DFT results

compound	case	functional	mean Z* of Y [e]	mean Z* of Hf [e]	mean Z* of Mo [e]	mean Z* of O [e]
Y,Mo-codoped polar orthorhombic HfO₂ (Pca2₁) with 12.5% Y and 6.25% Mo on the cation sites	fully relaxed, single Hf₂₆Y₄Mo₂O₆₄ SQS	r2SCAN+rVV10	4.05	5.23	6.13	-2.57
Y,Mo-codoped polar orthorhombic HfO₂ (Pca2₁) with 6.25% Y and 3.12% Mo on the cation sites	fully relaxed, single Hf₂₉Y₂MoO₆₄ SQS	r2SCAN+rVV10	4.02	5.22	6.28	-2.59